isolated Zr adatom at the A step of stepped Pt(111) (square microfacet) by transition-state theory on PBEsol (remark: the same calculation in r2SCAN+rVV10 missed its lab check on barriers; the adatom is metastable, as it's lower once it enters or rearranges the surface; the prefactor is assumed, and may be tenfold off) => rate per path of descending the step by exchange (25 °C) 2.8e+10 s⁻¹, rate per path of descending the step by exchange (100 °C) 7.1e+10 s⁻¹
a single Mo adatom at a close-packed step of V(110) by transition-state theory on RPBE with PBEsol's prefactor (remark: the same calculation in r2SCAN+rVV10 missed its lab check on barriers; the adatom is metastable, as it's lower once it enters or rearranges the surface; the prefactor is assumed, and may be tenfold off) => rate per path of descending the step by exchange (25 °C) 4.9e+10 s⁻¹
isolated Bi adatom at a close-packed step edge of Ag(100) by transition-state theory on RPBE with r2SCAN+rVV10's prefactor (remark: the same calculation in r2SCAN+rVV10 missed its lab check on barriers; the prefactor is assumed, and may be tenfold off) => rate per path of descending the step by exchange (25 °C) 82000 s⁻¹, rate per path of descending the step by exchange (100 °C) 2.4e+06 s⁻¹, rate per path of descending the step by exchange (250 °C) 1.1e+08 s⁻¹, rate per path of descending the step by exchange (400 °C) 9.4e+08 s⁻¹
isolated Zr adatom at the A step of stepped Ti(0001) (square microfacet) by transition-state theory on PBEsol (remark: the same calculation in r2SCAN+rVV10 missed its lab check on barriers; the program warned about an electronic state; the prefactor is assumed, and may be tenfold off) => rate per path of descending the step by exchange (25 °C) 190 s⁻¹, rate per path of descending the step by exchange (100 °C) 20000 s⁻¹, rate per path of descending the step by exchange (250 °C) 4.1e+06 s⁻¹, rate per path of descending the step by exchange (400 °C) 7.9e+07 s⁻¹